Computed values

| Crystal | Space group | System | Theory | Remark | Result |
|---|---|---|---|---|---|
| Mo(110) surface with a 1/2 ML (2×1) oxygen overlayer in threefold sites | - | C atom (in C2H6N; bonded to 3 H and N; one of 2 alike) of reacted HfCp(NMe2)3 (split into C9H17HfN2 (on Mo and O) and C2H6N (on Mo)), coverage = 0.89/nm2 | RPBE ΔSCF on r2SCAN+rVV10 geometries | not checked against measurements; other products may be lower | ΔBE(C 1s) vs. C bonded to 3 H and N in HfCp(NMe2)3(g) (adsorbate-free surface work function added) -0.54 eV |
| a-In–Ga–Zn–O with cation ratio In:Ga:Zn = 4:1:1 | - | O atom (of a hydroxyl; neighbours In at 2.11 Å (which has 6 O), In at 2.29 Å (6 O), In at 2.38 Å (6 O); H at 0.980 Å; 0.98 Å from the defect) at interstitial H (charge +1; as a hydroxyl; nearest metals In at 2.4 Å, In at 2.6 Å, In at 2.7 Å, Ga at 2.8 Å and Ga at 2.8 Å) | r2SCAN with a full core hole | such values missed their lab check; a learned potential made the glass; includes a lasting rearrangement of the glass | shift in the O K-edge absorption threshold with respect to the same atom without the defect 1.94 eV; O K-edge XANES centroid shift (same atom, with defect minus without) 1.09 eV |
| (101) surface of α-cristobalite SiO2 with 4.9 Q³ silanols per nm² | - | reaction O-H* + GeCl4 + H2O → O-GeCl3* + HCl + H2O (first ligand exchange), 1.63 nm² supercell | HSE06-D3(BJ)//r2SCAN+rVV10 | - | calculated band gap of the thin slab before the reaction step (surface states included) 7.75 eV; position of the slab's highest filled level on the vacuum scale prior to the reaction step -9.19 eV; slab LUMO energy relative to vacuum before the reaction step -1.44 eV; calculated electronic gap of the thin slab model with its surface states following the reaction and release of any volatile product 6.15 eV; E_HOMO (slab, vs. vacuum, after reaction, any gas product removed) -8.93 eV; vacuum-aligned lowest empty level of the slab after reaction and purge of any gaseous product -2.79 eV |
| 4H-SiC | - | Si on the C site next to a Ti-for-Si substitution, lowest-energy configuration for each charge state | HSE06 | not checked against measurements | lowest of the three principal elastic dipole components, charge -1, Fermi level pinned to the VBM (positive = lattice dilation) 21.2 eV; intermediate principal component of the defect elastic dipole in charge state -1, Fermi energy at the valence-band maximum, positive for a defect that expands the host 31.9 eV; elastic dipole tensor, max. principal value (q = -1, EF at VBM, > 0 for expansion) 33.9 eV |
| Ta5N6 | P63/mcm | Mo migration by the interstitial mechanism | r2SCAN | - | q_Bader(Mo) at the transition state 1.37 e; transition-state molybdenum magnetic moment 1.38 μB; saddle-point relaxation volume 12.3 Å^3; shortest Mo–N separation in the transition-state geometry 1.96 Å |
| diamond-cubic Ge | Fd-3m | Ga on Ge's site next to N on Ge's site, at the measured lattice, charge -1, spin 1/2, about C3v symmetry, nucleus: Ge with 4 Ge at 2.45 to 2.48 Å, 4.21 Å from the atom with the most spin, mean of 6 alike | DD-PBE0 on HSE06 geometries | the cell is far too small for this state; sensitive to the k-mesh; rough, as it's sensitive to the k-mesh; the isotropic part lacks core polarization | isotropic ⁷³Ge hyperfine constant -19.0 MHz; anisotropic ⁷³Ge hyperfine coupling constant b (A∥ = a + 2b) -0.52 MHz |
| amorphous Si40O40N18C10H14 cell representing SiOCN with 11 at.% H | - | reaction Si-O + HCl → Si-Cl + H-O of one molecule with one Si-O bond, for one representative 1.62 Å Si–O bond, attacked Si coordinated by 3 O and 1 N, leaving O by 2 Si, Si–O–Si angle 120° | r2SCAN+rVV10 | not checked against measurements; the glass is a bond-switching model | energy of the pre-reaction complex relative to the gas-phase molecule and the bare glass -0.21 eV |
| Si(110) with H termination away from the reaction site | - | reaction SiH4(g) → SiH3* + H* (dissociative adsorption) at two top atoms that face each other across a trough (bare Si and bare Si), 1.25 nm² surface cell | transition-state theory on r2SCAN+rVV10 | this method missed its lab check on barriers; a barrierless path may exist | log₁₀ of the rate of crossing the barrier from the gas, per free site, in s⁻¹, at p = 1 Torr and T = 400 °C 3.6; log₁₀ of the rate of crossing the barrier from the gas, per free site, in s⁻¹, at p = 1 Torr and T = 600 °C 3.7; log₁₀ of the rate of crossing the barrier from the gas, per free site, in s⁻¹, at p = 1 Torr and T = 800 °C 3.8; log₁₀ of the rate of crossing the barrier from the gas, per free site, in s⁻¹, at p = 1 Torr and T = 1000 °C 3.9 |
| Hg-doped InAs (F-43m, 5.6×10²⁰ cm⁻³, 3.12% of In sites substituted) | - | periodic impurity array (q = 0), undoped r2SCAN+rVV10 latt. params., w/o SOC | LAK on r2SCAN geometries | not checked against measurements | energy difference between the valence band edge and the Fermi level (Ev − EF) 0.161 eV; height of the conduction-band minimum (CBM) above the Fermi energy 0.662 eV |
| orthorhombic (Pca2_1) Hf0.5Zr0.5O2(001) ferroelectric capacitor with Ti-terminated TiN(111) electrodes at zero bias | - | 8 cation planes thick, ordered alloy, rock-salt TiN strained to fit the film, abrupt single-domain model, polarization counted from cubic fluorite, polarized from bottom to top, with one added O atom between cation planes 4 and 5 from the bottom, one per 79 Å², neutral cell | r2SCAN+rVV10 | not checked against measurements; the added atom left the layer that it was put in; the film became distorted at an interface | dNN(O–Zr) for the added O, after relaxation 2.12 Å; distance from the added O to the nearest O (after relaxation) 2.35 Å; dNN(O–Hf) for the added O, after relaxation 2.08 Å |
| non-crystalline Nb2O5 | - | reaction Nb-O + H2 → Nb-H + H-O of one molecule with one Nb-O bond, for one representative 1.86 Å Nb–O bond, attacked Nb coordinated by 6 O, leaving O by 2 Nb, Nb–O–Nb angle 145° | PBE0-D3(BJ) on r2SCAN+rVV10 geometries | the same calculation in r2SCAN+rVV10 missed its lab check on reaction energies; a learned potential made the glass; other bonds change too; the search is unsure in glasses with a metal; reducing the cations instead may be far more favourable; the attacked bond doesn't fully break | ΔEr with respect to the isolated gas molecule and the empty glass host (exothermic if < 0) 1.03 eV |
| MgO | - | Sc-for-Mg substitution next to a Ti-for-Mg substitution, lowest-energy configuration for each charge state | HSE06 | the pair may not be bound; not checked against measurements | (+2/+1) thermodynamic transition level above the valence band edge 4.33 eV; dε(+2/+1)/dP, referenced to the VBM -4 meV/GPa; pressure derivative of the (+2/+1) level depth below the conduction-band minimum 69 meV/GPa |
| 2H-WS2 | #194 | Mo-for-W substitution next to a H interstitial, 2H polytype, at the measured lattice, charge 0, Cs symmetry, local vibrational mode: the 3rd highest of 4, a bend or wag of H across its bond to S | RPBE | - | harmonic frequency 545 cm⁻¹ |
| reaction Ni(CH2CHCH2)(Cp)* → Ni(CH2CHCH2)* + (Cp)* on Si-terminated NiSi2(111) precovered with 15.6 Ni per nm² | - | surface cell area 1.15 nm² | RPBE//rev-vdW-DF2 | close to its periodic image, so may depend on the cell's size; the top lies below the separated reactants or products | activation barrier relative to the adsorbed reactant -0.04 eV; transition-state energy referenced to the vapor-phase reactant -0.38 eV |
| +1.5% biaxially strained clean GaN(10-10) | - | reaction Ga(CH3)3(g) → Ga(CH3)2* + CH3* (dissociative adsorption; Ga(CH3)2 goes to the N atom and CH3 to the Ga atom) at two bonded surface atoms (bare Ga and bare N), 1.35 nm² surface cell | r2SCAN+rVV10 | - | d_Ga-N (new bond, final state) 1.91 Å; d_C-Ga (new bond, final state) 1.97 Å |
| monoclinic ZrO2 | - | Pt-for-Zr substitution, total magnetic moment 1 μB for q = -3 and 0 μB for q = -4, metastable configuration at q = -4 | DD-r2SCAN | one charge is never the lowest (negative U); it has rearranged away from the named sites; a lower electronic state was found; such barriers missed their lab check, and real ones can be far lower | classical activation energy for electron capture at charge -3, from the CC diagram 0.07 eV; Marcus-theory energy barrier to electron capture, initial charge -3 0.06 eV |
| interstitial O in the Ir(100) subsurface | - | O: 1.7 at./nm², strongest-binding site 2.15–4.3 Å deep | r2SCAN+rVV10 on rescaled rev-vdW-DF2 geometries | the same calculation in rev-vdW-DF2 missed its lab check on pure metals; the real surface reconstructs, unlike this one | absorption energy E_abs (O from gaseous H2O minus H2, negative values exothermic) 4.52 eV; energy difference ΔE with respect to O at the surface adsorption site 4.10 eV |
| reaction Ru(cymene)(chd)* → Ru(chd)* + cymene* on Ru(0001) precovered with 5.0 H per nm² | - | 1.59 nm² cell, chd: 1,3-cyclohexadiene, cymene: p-cymene | RPBE//rev-vdW-DF2 | the search may have missed a lower arrangement of the layer; the clean surface's value is doubtful; DFT didn't follow the whole path | transition-state destabilization relative to the clean surface, both energies referenced to the gas (positive = less stable) 0.09 eV |
| gas-phase reaction CoCp2 + C6H5OH → Co(OC6H5)Cp + CpH | - | second reactant: a molecular model of a phenolic hydroxyl; surface modeled: an oxidised carbon mask, or a resist | r2SCAN-D4//ωB97X-D3(BJ) | not checked against measurements; the saddle lies below the separated products; part of the path wasn't followed, so the barrier may be higher | enthalpy of activation at 298 K (doublet pathway, from separated reactants) 72.5 kJ mol⁻¹ |
| CdTe | - | Cr-for-Cd substitution | HSE06 | - | Cr–Te nearest-neighbour bond length for charge +1 2.68 Å; Cr displacement from the ideal lattice site, charge state +1 0.06 Å; Cr–Te nearest-neighbour bond length for charge 0 2.72 Å; Cr displacement from the ideal lattice site, charge state 0 0.03 Å; Cr–Te nearest-neighbour bond length for charge -1 2.76 Å; Cr displacement from the ideal lattice site, charge state -1 0.05 Å |
| a-In–Ga–Zn–O with cation ratio In:Ga:Zn = 1:4:1 | - | O atom (bonded to 1 In and 2 Ga; 2.89 Å from the defect) at interstitial H (charge +1; as a hydroxyl; nearest metals Ga at 2.3 Å, Zn at 2.4 Å, Zn at 2.4 Å, Ga at 2.7 Å and Ga at 3.0 Å) | HSE06 on r2SCAN geometries | such values missed their lab check; a learned potential made the glass; the sign means little, as η is near 1 | ¹⁷O quadrupole coupling constant (C_Q) -4.67 MHz |
| amorphous In-Ga oxide (In:Ga = 1:2) | - | Ga atom (with a share of the trapped electrons; neighbours O at 1.87, 1.92 and 1.95 Å; nearest metal Ga at 2.49 Å; 3.81 Å from the defect) at interstitial H (charge -1; as a hydroxyl; nearest metals Ga at 2.4 Å, In at 2.6 Å, Ga at 2.7 Å, Ga at 2.8 Å and Ga at 3.1 Å) | HSE06 on r2SCAN geometries | such values missed their lab check; a learned potential made the glass; metals trap two of the electrons, and in HSE06 such forms are almost never as stable as charge +1; includes a lasting rearrangement of the glass | C_Q(⁷¹Ga) -32.2 MHz; asymmetry parameter η of the electric field gradient tensor 0.41 |
| H3O⁺-mediated Si–O bond hydrolysis in Si(GeH3)3–OH (SiGe cluster model) in aqueous solution | - | microsolvated by 3 extra waters, 1 mol/L etchant, associative route | r2SCAN-D4/SMD//B3LYP-D4 | this method missed its lab check; the change with temperature is unreliable; probably too high, as the hydronium must stay beside the bond | log10 of the pseudo-first-order Eyring rate constant per bond in s⁻¹ at 80 °C and 1 mol/L etchant 0.8; log10 of the pseudo-first-order Eyring rate constant per bond in s⁻¹ at 160 °C and 1 mol/L etchant 1.4 |
| Sn–O bond cleavage in Sn(OH)3-OSn(OH)3 (a cluster model of SnO2) by HF2⁻ in aqueous solution | - | 4 additional explicit water molecules, 1 M etchant, pathway in which the metal first binds the incoming group | PBE0-D3(BJ)/SMD//B3LYP-D4 | this method missed its lab check; includes the metal's uptake of water; the metal may hold too few waters; forms with a further bridge, which can be much lower, were left out | relative Gibbs energy of the pre-reactive complex (25 °C, separated reactants as zero) -80.8 kJ mol⁻¹; G(TS1) − G(separated reactants) for Sn–F bond formation with H transfer at 25 °C -59.2 kJ mol⁻¹; relative Gibbs energy of intermediate 1 (bond intact, new group other than H2O on the metal center, 25 °C, separated reactants = 0) -116.3 kJ mol⁻¹; G(TS2) − G(separated reactants) for the Sn–F bond-forming and H-transfer step at 25 °C -77.1 kJ mol⁻¹; free energy of intermediate 2, with the bond unbroken and a new non-aqua ligand on the metal centre, relative to the isolated reactants at 25 °C -132.4 kJ mol⁻¹; Gibbs energy ΔG of the Sn–O bond-breaking transition state TS3 at 25 °C referenced to infinitely separated reactants -82.9 kJ mol⁻¹ |
| F-terminated m-ZrO2(-111) (18.0 F nm⁻²) | - | top Zr atom (originally bonded to 6 F; already out on the surface, 6.4 Å from its lattice site) carrying 2 tfac (the surface has 2 F fewer; tfac = trifluoroacetylacetonate), reconstructed surface, 1.33 nm² cell | r2SCAN+rVV10 | crowded by its periodic images; the surface has many rebuilt forms, and lower ones may exist; the surface is metastable, as it has a lower form | Bader net atomic charge (NAC) of Zr 2.79 e; total net charge on the ligands (Bader) -1.15 e; displacement of the Zr atom away from the surface -0.08 Å; shortest Zr-surface bond distance, d_min 2.11 Å; Nb(Zr–surface), remaining 3 |
| an O vacancy holding one H in amorphous Ga-Sn oxide (Ga:Sn = 1:1) | - | charge +1, with H bonded to Sn at 1.83 Å, Sn at 1.87 Å, and 2.77 Å from the nearest O | r2SCAN | a learned potential made the glass; this method's wavenumbers just missed their lab check | highest H vibrational frequency in the harmonic approximation 1720 cm⁻¹; QTAIM charge of H -0.42 e |
| a single Co adatom on Au(111) under 3% of biaxial compression | - | - | RPBE | the same calculation in r2SCAN+rVV10 missed its lab check on metal adatoms | adatom binding energy relative to the free atom (negative = bound) -2.308 eV |
| amorphous In-Ga oxide (In:Ga = 1:1) | - | In atom (bonded to 6 O; 3.22 Å from the defect) at interstitial H (charge +1; as a hydroxyl; nearest metals Ga at 2.4 Å, Ga at 2.5 Å, Ga at 2.5 Å, Ga at 2.6 Å and In at 3.2 Å) | r2SCAN | not checked against measurements; a learned potential made the glass; without the cell's charged background, about 0.2 eV higher per unit of positive charge; with the core hole its sign may differ | initial-state ΔBE(In 1s) vs. the In mean in the defect-free film -0.38 eV; initial-state In 1s core-level shift (CLS) from the same atom's binding energy in the pristine structure 0.19 eV |
| interstitial O near the interface of Al2O3 on cation-terminated In0.5Ga0.5As(001) | - | 0.7 Å into the In0.5Ga0.5As from interface 2, the lower cation-terminated (001) face of In0.5Ga0.5As against Al2O3, bonded to 1 As + 1 In at charge +2, bonded to 1 Al + 1 Ga + 1 In at charge -2 | HSE06 | one site in one model; one charge is only metastable; this method missed its lab check | ε(+1/0) − E_VBM, a-Al2O3 1.48 eV; energy from the +1/0 transition level up to the amorphous Al2O3 CBM 3.96 eV |
| Rh(111) with no preadsorbed species | - | band of the antisymmetric C-H stretch of CH3 bonded to C (mixed with the symmetric C-H stretch of CH2 bonded to C and Rh; the 2nd highest in wavenumber of 3 such; one mode per cell) at the reacting site after the step ZnEt2 → ZnEt* + Et*, cell area 1.0 nm² | rev-vdW-DF2 | the product may have lower forms | avg. bond length (stretching bonds) 1.110 Å |
| thermal atomic layer deposition of WSi2 from W(CO)6 followed by SiH3Cl on the Si-terminated (112) surface of tetragonal WSi2 | - | doses: 10 Pa for 2 s then 100 Pa for 10 s, with 5 s purges | a mean-field microkinetic model on r2SCAN+rVV10//rev-vdW-DF2 (worse than guessing on published processes) | this model missed its lab check; growth from the precursor alone may be false; the model has no sink for the precursor's carbon, so any that stays limits growth; some by-products' volatility is assumed; saturation is unsure, as dense layers rebuild the surface; unlimited, CVD-like growth from an endless supply of gas, off the film's composition, with solid C favoured; not yet steady | net areal density of Si atoms added per cycle at 400 °C 3.0 atoms/nm²; net areal density of W atoms added per cycle at 400 °C 13 atoms/nm² |
| rutile SnO2 | #136 | N-for-O substitution next to a Zn-for-Sn substitution, charge +2, C1 symmetry, local vibrational mode: the 2nd highest of 2 found about its light atoms, an asymmetric O-N-O stretch | HSE06 at r2SCAN's lattice | its lab check passed, but had no case like this | harmonic frequency 929 cm⁻¹ |